DFT results

Calculations on an additional F atom in a-Al60Ti40 (avg. over cells, w/o tunneling) with RPBE + harmonic transition-state theory on rescaled r²SCAN geometries and vibrations (remark: not checked against measurements; the chain of hops may not join up in DFT; for H in metallic glasses such barriers are mostly above the measured ones; a learned potential made the glass; may be off by several orders of magnitude) yield a log10 of the diffusivity in m²/s (25 °C) of -29.0, a log10 of the diffusivity in m²/s (100 °C) of -24.5 and a log10 of the diffusivity in m²/s (400 °C) of -16.3.
With r²SCAN + harmonic transition-state theory, we obtain for F migration by the interstitial mechanism in Nb in Im-3m (remark: not checked against measurements) a log10 of the diffusivity in m²/s (100 °C) of -15.0, a log10 of the diffusivity in m²/s (400 °C) of -11.5, a log10 of the diffusivity in m²/s (800 °C) of -9.9, an activation energy of diffusion (Arrhenius slope at 400 °C) of 0.58 eV and a log10 of the diffusion prefactor D0 in m²/s (400 °C) of -7.2.
With PBEsol + harmonic transition-state theory on rescaled r²SCAN geometries and vibrations, we obtain for chlorine interstitial migration in cubic PtAl2 (platinum dialuminide) in Fm-3m (host Pt pushed off its site and replaced by Cl in the relaxed initial state) (remark: not checked against measurements; the lowest interstitial has a host atom off its site, which may take a high barrier to reach; in the undisturbed crystal it would dissolve less, bind to vacancies much more strongly and perhaps move faster; an unconverged hop may be higher; reaching this path from the most stable site may cost more) a log10 of the diffusivity in m²/s (100 °C) of -36.4, a log10 of the diffusivity in m²/s (400 °C) of -23.3, a log10 of the diffusivity in m²/s (800 °C) of -17.2, an activation energy of diffusion (Arrhenius slope at 400 °C) of 2.17 eV and a log10 of the diffusion prefactor D0 in m²/s (400 °C) of -7.0.
With r²SCAN + harmonic transition-state theory, we obtain for argon interstitial migration in cubic TaC (tantalum monocarbide) in Fm-3m (host C pushed off its site and replaced by Ar in the relaxed initial state) (remark: not checked against measurements; the small cell strains the interstitial, raising its energy; the small cell strains the saddle, raising its energy; a lower path may have been missed; most of the impurity would be trapped at vacancies, so a measured diffusivity would be lower) a log10 of the diffusivity in m²/s (100 °C) of -55.3, a log10 of the diffusivity in m²/s (400 °C) of -34.1, a log10 of the diffusivity in m²/s (800 °C) of -24.3, an activation energy of diffusion (Arrhenius slope at 400 °C) of 3.51 eV and a log10 of the diffusion prefactor D0 in m²/s (400 °C) of -7.8.
Calculations on argon interstitial migration in tetragonal TiAl3 (titanium trialuminide) in I4/mmm (Ar on the Al site with that atom kicked out in the ground state, along the fastest diffusion direction, in the (001) plane) with r²SCAN+rVV10 + harmonic transition-state theory on rescaled r²SCAN geometries and vibrations (remark: not checked against measurements; the lowest interstitial has a host atom off its site, which may take a high barrier to reach; in the undisturbed crystal it would dissolve less, bind to vacancies much more strongly and perhaps move faster; one saddle of the network is mostly a move of host atoms, with an assumed prefactor; most of the impurity would be trapped at vacancies, so a measured diffusivity would be lower; reaching this path from the most stable site may cost more) yield a log10 of the diffusivity in m²/s (100 °C) of -25.6, a log10 of the diffusivity in m²/s (400 °C) of -17.2, a log10 of the diffusivity in m²/s (800 °C) of -13.3, an activation energy of diffusion (Arrhenius slope at 400 °C) of 1.39 eV and a log10 of the diffusion prefactor D0 in m²/s (400 °C) of -6.8.
Calculations on phosphorus interstitial migration in tetragonal WSi2 (tungsten silicide) in I4/mmm (kick-out path with P replacing lattice Si, slowest axis, lying in the (001) plane) with RPBE + harmonic transition-state theory on rescaled r²SCAN geometries and vibrations (remark: not checked against measurements; most of the impurity would be trapped at vacancies, so a measured diffusivity would be lower; reaching this path from the most stable site may cost more) yield a log10 of the diffusivity in m²/s (100 °C) of -22.3, a log10 of the diffusivity in m²/s (400 °C) of -15.3, a log10 of the diffusivity in m²/s (800 °C) of -12.1, an activation energy of diffusion (Arrhenius slope at 400 °C) of 1.15 eV and a log10 of the diffusion prefactor D0 in m²/s (400 °C) of -6.7.
Calculations on sulfur interstitial migration in tetragonal Ru2Al3 in I4/mmm ([001] direction, where diffusivity is lowest) with RPBE + harmonic transition-state theory on rescaled r²SCAN geometries and vibrations (remark: not checked against measurements; most of the impurity would be trapped at vacancies, so a measured diffusivity would be lower) yield a log10 of the diffusivity in m²/s (100 °C) of -42.8, a log10 of the diffusivity in m²/s (400 °C) of -26.1, a log10 of the diffusivity in m²/s (800 °C) of -18.4, an activation energy of diffusion (Arrhenius slope at 400 °C) of 2.76 eV and a log10 of the diffusion prefactor D0 in m²/s (400 °C) of -5.5.
With r²SCAN+rVV10 + harmonic transition-state theory on rescaled r²SCAN geometries and vibrations, we obtain for fluorine interstitial migration in hexagonal Ta5N6 in P6_3/mcm (least favorable direction for diffusion, contained in the (001) plane) (remark: not checked against measurements; the real crystal is probably full of vacancies, unlike this ideal one; one saddle of the network is mostly a move of host atoms, with an assumed prefactor; most of the impurity would be trapped at vacancies, so a measured diffusivity would be lower) a log10 of the diffusivity in m²/s (100 °C) of -55.2, a log10 of the diffusivity in m²/s (400 °C) of -33.7, a log10 of the diffusivity in m²/s (800 °C) of -23.7, an activation energy of diffusion (Arrhenius slope at 400 °C) of 3.58 eV and a log10 of the diffusion prefactor D0 in m²/s (400 °C) of -6.8.